rutile TiO2 in P42/mnm, Zn on Ti's site, net spin 1 μB at charge -1 and 0 μB at charge -2 by HISS (remark: one charge is never the lowest (negative U); depends on the cell's size; from an extrapolated curve; such values missed their lab check) -> relaxation energy (charge -1, from the geometry of charge -2) 1.61 eV, Huang Rhys factor (charge -1, from the geometry of charge -2) 40